First-principles data

## am-InGaZnO₄, Ga atom (bonded to 4 O; 2.98 Å from the defect) at interstitial H (charge -1; as H on metal; nearest metals Zn at 1.7 Å, Ga at 1.8 Å, Zn at 2.7 Å, Ga at 2.9 Å and Zn at 3.0 Å)
r2SCAN results
remark: such values missed their lab check; a learned potential made the glass; usually not the lowest form at this charge
quadrupole coupling C_Q of ⁷¹Ga: 11.8 MHz
field-gradient asymmetry η: 0.22